## wurtzite Al0.75Sc0.25N with 2.08% Mg and 2.08% Si on the cation sublattice, zero external stress, random alloy modelled by one Al34Sc12SiMgN48 SQS
HSE06 on r²SCAN+rVV10 geometries results
remark: this method missed its lab check
computed bandgap (counting any defect levels): 4.8 eV

## (Ca, Si) co-doped layered hexagonal Al0.75Sc0.25N with 4.17% Ca and 4.17% Si on the cation sites, layers held flat, zero external stress, random alloy modelled by one Al32Sc12Si2Ca2N48 SQS
DFT-r2SCAN results
remark: the same calculation in HSE06 missed its lab check
computed bandgap (counting any defect levels): 2.3 eV

## Tm-doped tetragonal (P42/nmc) ZrO2 with Tm on 18.8% of cation sites and compensating vacancies on 4.69% of O sites, zero external stress, random alloy modelled by one Zr26Tm6O61 SQS
HSE06 on r²SCAN+rVV10 geometries results
remark: not checked against measurements; nearer to cubic than to tetragonal; 4f levels left out
computed bandgap (counting any defect levels): 5.4 eV

## orthorhombic antipolar ZrO2 (space group No. 61, Pbca) containing yttrium on 12.5% of its cation sites and charge-balancing oxygen vacancies on 3.12% of its O sites, lattice-matched to the polar phase's (001) plane under -2% biaxial strain, own minimum-energy orientation, cation disorder from a single Zr28Y4O62 SQS
HSE06 on r²SCAN+rVV10 geometries results
remark: not checked against measurements
computed bandgap (counting any defect levels): 5.3 eV

## aluminum-doped, cation-deficient ZnO, hexagonal BN-like polymorph with planarity enforced, 4.17% dopant and 2.08% compensating vacancies on cation sites, zero external stress, random alloy modelled by one Zn45Al2O48 SQS
DFT (LDA) results
remark: the same calculation in HSE06 missed its lab check
computed bandgap (counting any defect levels): 1.0 eV

## Ruddlesden-Popper Sr5Ti4O13 with 1 K for Sr and 1 Ta for Ti in 2 formula units, lowest arrangement found, stress-free, space group C2
DD-PBE0 on r²SCAN+rVV10 geometries results
remark: not checked against measurements
computed bandgap: 3.5 eV

## polar o-Hf0.5Zr0.5O2 co-doped with cation-site Al (6.25%) and anion-site F (3.12%), 0 GPa, one Hf15Zr15Al2O62F2 quasirandom supercell, lowest of the unconstrained ferroelectric switching paths found, 32 formula units
HSE06 on r²SCAN+rVV10 geometries results
computed bandgap (at the transition state): 5.6 eV

## (In, La) co-doped layered hexagonal AlN with 8.33% In and 8.33% La on the cation sites, layers held flat, zero external stress, random alloy modelled by one Al40In4La4N48 SQS
HSE06 on r²SCAN+rVV10 geometries results
remark: this method missed its lab check
computed bandgap (counting any defect levels): 3.2 eV

## O-deficient, Ba-doped monoclinic Hf0.25Zr0.75O2 (P21/c), 6.25% of cation sites holding Ba and 3.12% of O sites empty for charge neutrality, zero external stress, random alloy modelled by one Zr23Hf7Ba2O62 SQS
HSE06 on r²SCAN+rVV10 geometries results
remark: not checked against measurements
computed bandgap (counting any defect levels): 5.3 eV

## bilayer of boron phosphide on MoSSe (Se-Mo-S from the bottom) in AbA Bc stacking, stacking written from the bottom layer up, anion sites capitalized, lattice mismatch fully accommodated by strain
rev-vdW-DF2 results
remark: not checked against measurements
computed bandgap: 0.8 eV

## perovskite BaTiO3 with 1 Bi_Ba and 1 Na_Ba substitutions in 8 formula units, lowest-energy config. found, stress = 0, SG Cm
DD-PBE0 on r²SCAN+rVV10 geometries results
remark: not checked against measurements; functionals give different space groups
computed bandgap: 3.4 eV

## rutile TiO2 with 1 O replaced by S in a supercell of 16 formula units, stress-free, space group Fmm2
DFT-PBEsol results
remark: not checked against measurements; the rutile cell can't hold a distortion that may lower it
computed bandgap: 1.3 eV

## wurtzite AlN with 25% Zn and 8.33% Mo on the cation sublattice, zero external stress, random alloy modelled by one Al32Zn12Mo4N48 SQS
HSE06 on r²SCAN+rVV10 geometries results
remark: this method missed its lab check; an electronic state is unsure; a structure has almost no gap, so the k-mesh may be too coarse
computed bandgap (counting any defect levels): 0.6 eV

## layered hexagonal (held flat) AlN with Mg on 25% of the cation sites and Hf on 25% of the cation sites, with the dopants filling whole columns along c, σ = 0, Al24Mg12Hf12N48 supercell
HSE06 on r²SCAN+rVV10 geometries results
remark: this method missed its lab check
computed bandgap (counting any defect levels): 3.0 eV

## Ba,Nb co-doped antipolar orthorhombic Pbca HfO2 with 6.25% Ba and 12.5% Nb on the cation sites, zero external stress, random alloy modelled by one Hf26Nb4Ba2O64 SQS
DFT (LDA) results
remark: not checked against measurements
computed bandgap (counting any defect levels): 2.3 eV

## O-deficient, Al-doped monoclinic ZrO2 (P21/c), 12.5% of cation sites holding Al and 3.12% of O sites empty for charge neutrality, lattice-matched to the polar phase's (001) plane under -2% biaxial strain, own minimum-energy orientation, cation disorder from a single Zr28Al4O62 SQS
DFT (LDA) results
remark: not checked against measurements
computed bandgap (counting any defect levels): 3.6 eV

## antipolar orthorhombic (Pbca) Hf0.5Zr0.5O2, clamped to the polar phase's (011) plane at +3% biaxial strain, in its own lowest orientation, one quasi-random Hf16Zr16O64 cell
HSE06 on r²SCAN+rVV10 geometries results
remark: not checked against measurements
computed bandgap: 5.5 eV

## ZnO (wurtzite), Be content 25% of cation sites, uniform switching path through layered-hexagonal, (0001) film, ε_biax = 0%, one quasirandom Zn36Be12O48 cell
HSE06 on r²SCAN+rVV10 geometries results
computed bandgap (at the transition state): 3.5 eV

## bilayer of MoSiGeN4 (N-Ge-N-Mo-N-Si-N from the bottom) on MoSiGeN4 (N-Si-N-Mo-N-Ge-N from the bottom) in AbBcBbA BcCaCcB stacking, stacking sequence read from the bottom up, capital letters denote anions
HSE06 on r²SCAN+rVV10 geometries results
remark: not checked against measurements
computed bandgap: 1.7 eV

## ZrO2 in the monoclinic P21/c phase with cation-site fractions of 3.12% Y and 3.12% Gd and a compensating O-site vacancy fraction of 1.56%, zero external stress, random alloy modelled by one Zr30YGdO63 SQS
DFT (LDA) results
remark: not checked against measurements; 4f levels left out
computed bandgap (counting any defect levels): 3.6 eV

## m-phase ZrO2 (P21/c) containing lanthanum at 6.25% and tantalum at 6.25% of all cations, lattice-matched to the polar phase's (001) plane under -2% biaxial strain, own minimum-energy orientation, cation disorder from a single Zr28La2Ta2O64 SQS
DFT-PBEsol results
remark: not checked against measurements
computed bandgap (counting any defect levels): 3.5 eV

## polar orthorhombic HfO2 (space group 29) with cation-site Cr at 12.5% and compensating O vacancies on 3.12% of the O sublattice, zero stress, single Hf28Cr4O62 SQS cell, homogeneous polarization switching with polar and spacer layers interchanged
HSE06 on r²SCAN+rVV10 geometries results
remark: another path to the same state is lower
computed bandgap (at the transition state): 3.1 eV

## Zn,Mo co-doped antipolar orthorhombic Pbca ZrO2 with 3.12% Zn and 3.12% Mo on the cation sites, zero external stress, random alloy modelled by one Zr30ZnMoO64 SQS
DFT-PBEsol results
remark: not checked against measurements
computed bandgap (counting any defect levels): 1.8 eV

## layered hexagonal (held flat) AlN with Mg on 16.7% of the cation sites and Hf on 16.7% of the cation sites, clamped to the wurtzite phase's (0001) plane at -1% biaxial strain, one quasi-random Al32Mg8Hf8N48 cell
HSE06 on r²SCAN+rVV10 geometries results
remark: this method missed its lab check
computed bandgap (counting any defect levels): 1.9 eV

## PtSe2/CuBiP2S6 heterostructure (monolayer on polar monolayer), PtSe2 on the polar layer's Cu-free face, √3×√3 on 1×1 cells twisted by 30°, polar layer strained to fit with its dipole pointing away from the interface
HSE06 on r²SCAN+rVV10 geometries results
remark: not checked against measurements
computed bandgap: 1.9 eV

## polar orthorhombic (Pca21) HfO2 with Sc on 3.12% of the cation sites and P on 3.12% of the cation sites, stress-free, one quasi-random Hf30ScPO64 cell
DFT-r2SCAN results
remark: not checked against measurements
computed bandgap (counting any defect levels): 4.8 eV

## perovskite SrHfO3 with 1 In for Hf and 1 Nb for Hf in 8 formula units, lowest arrangement found, stress-free, space group P-1
DFT-PBEsol results
remark: not checked against measurements
computed bandgap: 2.9 eV

## t-Hf0.5Zr0.5O2 (space group P42/nmc) with 3.12% Sr on cation sites, 1.56% compensating V_O and 1.56% uncompensated V_O, each per O site, zero external stress, random alloy modelled by one Zr16Hf15SrO62 SQS
DFT-r2SCAN results
remark: not checked against measurements; the tetragonal cell is distorted, and is tetragonal only on average
computed bandgap (counting any defect levels): 1.6 eV

## m-phase ZrO2 (P21/c) containing yttrium at 6.25% and molybdenum at 3.12% of all cations, zero external stress, random alloy modelled by one Zr29Y2MoO64 SQS
DFT-HSE06 results
remark: not checked against measurements
computed bandgap (counting any defect levels): 3.3 eV

## Ho-doped tetragonal (P42/nmc) HfO2 with Ho on 18.8% of cation sites and compensating vacancies on 4.69% of O sites, zero external stress, random alloy modelled by one Hf26Ho6O61 SQS
HSE06 on r²SCAN+rVV10 geometries results
remark: not checked against measurements; the tetragonal cell is distorted, and is tetragonal only on average; nearer to cubic than to tetragonal; 4f levels left out
computed bandgap (counting any defect levels): 5.9 eV

## layered hexagonal polymorph of ZnO (kept unbuckled) with lithium on 4.17% of the metal sites and 2.08% of the oxygen sites vacant for charge balance, zero external stress, random alloy modelled by one Zn46Li2O47 SQS
DFT (LDA) results
remark: the same calculation in HSE06 missed its lab check
computed bandgap (counting any defect levels): 0.9 eV

## Pbcn-phase HfO2 with Al and Nb substituting 6.25% and 6.25% of the cations, respectively, lattice-matched to the polar phase's (001) plane under 0% biaxial strain, own minimum-energy orientation, cation disorder from a single Hf28Al2Nb2O64 SQS
DFT-PBEsol results
remark: not checked against measurements
computed bandgap (counting any defect levels): 3.4 eV